{"formula": "tetragonal YOF", "sg": "P4/nmm", "case": "S_F defect, optimal growth conditions for forming the defect", "xc": "r2SCAN with HSE06 band edges", "formation energy with Fermi level at valence band top (charge +2) [eV]": -0.22}